Calculated properties

| Formula | System | Theory | Remark | Thermochemical threshold energy at 0 K [eV] |
|---|---|---|---|---|
| the gas-phase dissociative ionization e⁻ + BF2Br → BFBr⁺ + F + 2 e⁻ | - | ωB97M-V//ωB97X-D3(BJ) | not checked against measurements | 14.81 |
| the gas-phase dissociative ionization e⁻ + SiOFBr → SiOBr⁺ + F + 2 e⁻ | - | CCSD(T)//ωB97X-D3(BJ) | not checked against measurements | 15.10 |
| gas-phase dissociative ionization e⁻ + SiH(OMe) → SiH⁺ + OCH3 + 2 e⁻ | - | CCSD(T)//ωB97X-D3(BJ) | not checked against measurements | 12.60 |
| gas-phase ion-pair formation e⁻ + MgEt(OH) → MgEt⁺ + OH⁻ + e⁻ | - | PBE0-D3(BJ)//ωB97X-D3(BJ) | not checked against measurements | 9.37 |
| the gas-phase dissociative electron attachment e⁻ + CH2Br2 → CHBr2 + H⁻ | - | r²SCAN-D4//ωB97X-D3(BJ) | not checked against measurements | 3.21 |
| gas-phase dissociative ionization e⁻ + In(SiMe3)Cl2 → InCl2 + SiMe3⁺ + 2 e⁻ | - | r²SCAN-D4//ωB97X-D3(BJ) | not checked against measurements | 8.93 |
| Fe(C₂H₄)(CO)₃⁺ + CO + 2e⁻ channel in electron ionization of gas-phase Fe(C₂H₄)(CO)₄ | - | r²SCAN-D4//ωB97X-D3(BJ) | not checked against measurements; the double hybrid and the other functionals disagree; a ground state's spin is unsure | 9.40 |
| gas-phase dissociative ionization e⁻ + AgCl(PMe3) → Ag(PMe3) + Cl⁺ + 2 e⁻ | - | ωB97M-V//ωB97X-D3(BJ) | not checked against measurements | 17.61 |
| the gas-phase dissociative ionization e⁻ + HNMe2 → NMe2 + H⁺ + 2 e⁻ | parent molecule: dimethylamine | CCSD(T)//ωB97X-D3(BJ) | - | 17.56 |
| dissociation of an isolated MoHCl₄ molecule into MoCl₄ and H⁻ upon capture of a free electron | - | CCSD(T)//ωB97X-D3(BJ) | not checked against measurements | 0.62 |
| gas-phase EI fragmentation AlH(CF₃) + e⁻ → [Al(CF₃)]⁺ + H + 2e⁻ | - | ωB97M-V//ωB97X-D3(BJ) | not checked against measurements | 10.33 |
| formation of the CI₂⁺/O⁻ ion pair in electron collisions with free COI₂ molecules | - | r²SCAN-D4//ωB97X-D3(BJ) | not checked against measurements | 13.93 |
| gas-phase dissociative electron attachment e⁻ + ReO2(NMe2) → ReO(NMe2) + O⁻ | - | r²SCAN-D4//ωB97X-D3(BJ) | not checked against measurements | 6.02 |
| the gas-phase dissociative ionization e⁻ + MoS2 → MoS + S⁺ + 2 e⁻ | - | B2GP-PLYP-D3(BJ)//ωB97X-D3(BJ) | not checked against measurements; spin-contaminated | 15.27 |
| gas-phase dissociative ionization e⁻ + ZnEt(SiMe3) → ZnEt + SiMe3⁺ + 2 e⁻ | - | PBE0-D3(BJ)//ωB97X-D3(BJ) | not checked against measurements | 8.95 |
| gas-phase dissociative ionization e⁻ + CrO2H(OiPr) → Cr(O)H(OiPr)⁺ + O + 2 e⁻ | - | B2GP-PLYP-D3(BJ)//ωB97X-D3(BJ) | not checked against measurements; the double hybrid and the other functionals disagree; spin-contaminated | 15.45 |
| gas-phase EI fragmentation YCl₃(PH₃) + e⁻ → [YCl₂(PH₃)]⁺ + Cl + 2e⁻ | - | PBE0-D3(BJ)//ωB97X-D3(BJ) | not checked against measurements | 11.20 |
| appearance of I⁺ from gaseous SnH₂I₂ under electron impact (co-products: SnH₂I + 2 e⁻) | - | B2GP-PLYP-D3(BJ)//ωB97X-D3(BJ) | not checked against measurements | 12.95 |
| gas-phase ion-pair formation e⁻ + SiMe2I2 → SiMe2I⁺ + I⁻ + e⁻ | - | r²SCAN-D4//ωB97X-D3(BJ) | not checked against measurements | 6.88 |
| formation of the GeFCl₂⁺/Cl⁻ ion pair in electron collisions with free GeFCl₃ molecules | - | ωB97M-V//ωB97X-D3(BJ) | not checked against measurements | 9.14 |
| gas-phase dissociative electron attachment e⁻ + AlMe2(CF3) → AlMe2 + CF3⁻ | - | CCSD(T)//ωB97X-D3(BJ) | not checked against measurements | 1.83 |
| the gas-phase dissociative electron attachment e⁻ + Hf(NCO) → Hf + NCO⁻ | - | B2GP-PLYP-D3(BJ)//ωB97X-D3(BJ) | not checked against measurements; an atom's spin-orbit lowering may be too small | 1.82 |
| the gas-phase dissociative electron attachment e⁻ + ReO2(OMe) → ReO2 + OCH3⁻ | - | r²SCAN-D4//ωB97X-D3(BJ) | not checked against measurements | 3.32 |
| gas-phase dissociative electron attachment e⁻ + WPhCl5 → WPhCl4 + Cl⁻ | - | B2GP-PLYP-D3(BJ)//ωB97X-D3(BJ) | not checked against measurements | -1.49 |